amorphous InGaZnO4 (cooled at 270 K/ps), Ga atom (bonded to 4 O; to 5 O without the defect; 2.39 Å from the defect) at an O vacancy holding two H (charge +2; as one H on metal and a hydroxyl; the missing O was bonded to 2 In and 2 Ga; nearest metals Ga at 1.8 Å, In at 2.0 Å, Ga at 2.4 Å, In at 2.6 Å and In at 3.7 Å) by r2SCAN meta-GGA (remark: such values missed their lab check; a learned potential made the glass) => ⁷¹Ga quadrupole coupling C_Q (eQV_zz/h) -12.4 MHz, asymmetry parameter η of the electric field gradient tensor 0.78